Calculated properties

rhombohedral SnZnSSe (R3m, no. 160) | rev-vdW-DF2 | lowest ω_opt(Γ) (< 0 if imaginary) 32.71 cm^-1
NbSi3C4 (R3m) | PET-MAD-S 1.6 (machine-learned potential) | volume 11 Å^3/atom
cubic sodium thallide (NaTl) (Pm-3m, no. 221), (110) surface plane, t_film = 13.6 Å | PBE+D3(BJ) | vacuum work function 3.0 eV
(001)-oriented tetragonal tungsten silicide surface (I4/mmm, no. 139), t_film = 3.9 Å | WC (remark: doubtful: it includes the strain energy of another functional's geometry) | surface energy σ 2.6 J/m2
monoclinic InGaO3 (C2/m), (001) surface, 5.9 Å film | rev-vdW-DF2 (remark: doubtful: it includes the strain energy of another functional's geometry) | surface energy σ 1.3 J/m2
pyrite-type CdS2 (Pa-3, no. 205), Sb dopant on a S site (Sb_S), substituted fraction x = 1/16 | DFT (LDA) | computed max. energy gap near EF 0.545 eV | computed HOMO-LUMO energy gap ΔEHL 0.000 eV
trigonal platinum disulphide (PtS2) (P-3m1, no. 164), two-dimensional crystal, number of layers: 4 | PBE+D3(BJ) | cleaving energy 0.6 J/m2
HfWO5 (Pmc21) | DFT-PBEsol | electron effective mass m* 1.74 m₀